Relaxed structures from a DFT study of a free-standing (001) film of 6 cation layers cut from antipolar orthorhombic (Pbca) HfO2; indexed on a 10.0 × 5.2 × 5.0 Å cell, bare

They can include metastable forms, forms that only their symmetry keeps from distorting, and reference structures, such as a clean host or a free molecule. Many lattices were held, and may come from another functional. Learned potentials proposed many of the starting structures, and made any amorphous part.

A film (24 Hf and 48 O atoms), relaxed in r2SCAN+rVV10:
72
Lattice="5.2154 0 0 0 9.9764 0 0 0 29.3" pbc="T T F"
O 4.142 1.008 6.984
O 1.714 8.74 7.031
O 1.778 5.903 7.064
O 1.557 2.966 7.229
Hf 0.784 7.355 8.009
Hf 2.972 9.851 8.02
Hf 0.109 2.076 8.151
Hf 2.28 4.477 8.301
O 4.151 3.621 8.631
O 4.357 8.498 8.591
O 1.377 0.736 9.177
O 1.009 5.787 9.452
O 3.554 5.773 9.589
O 3.953 0.929 9.665
O 1.477 8.186 9.774
O 1.242 3.205 9.88
Hf 4.917 4.552 10.493
Hf 5.107 9.404 10.47
Hf 2.388 1.727 10.865
Hf 2.368 6.687 10.922
O 3.753 8.209 11.331
O 3.66 3.227 11.367
O 1.291 0.192 11.819
O 1.248 5.168 11.937
O 3.933 0.619 12.2
O 3.91 5.622 12.18
O 1.556 2.529 12.643
O 1.52 7.589 12.636
Hf 2.811 4.094 13.137
Hf 2.852 9.096 13.131
Hf 0.207 1.295 13.518
Hf 0.218 6.281 13.533
O 4.186 2.864 13.99
O 4.184 7.854 13.984
O 1.333 4.757 14.524
O 1.336 9.76 14.474
O 3.879 0.216 14.826
O 3.882 5.219 14.775
O 1.031 2.122 15.316
O 1.03 7.112 15.31
Hf 4.997 3.695 15.767
Hf 5.008 8.681 15.782
Hf 2.363 0.88 16.169
Hf 2.405 5.882 16.163
O 3.694 2.387 16.664
O 3.66 7.447 16.657
O 1.305 4.354 17.12
O 1.282 9.357 17.1
O 3.968 4.808 17.362
O 3.925 9.784 17.48
O 1.555 6.749 17.933
O 1.462 1.767 17.969
Hf 2.847 3.289 18.378
Hf 2.827 8.249 18.435
Hf 0.109 0.572 18.83
Hf 0.298 5.424 18.807
O 3.973 6.771 19.42
O 3.739 1.79 19.526
O 1.262 9.047 19.635
O 1.662 4.203 19.711
O 4.206 4.189 19.848
O 3.838 9.24 20.123
O 0.858 1.478 20.709
O 1.064 6.355 20.669
Hf 2.935 5.499 20.999
Hf 5.107 7.9 21.149
Hf 2.244 0.125 21.28
Hf 4.431 2.621 21.29
O 3.658 7.011 22.071
O 3.438 4.073 22.236
O 3.502 1.236 22.268
O 1.073 8.968 22.316
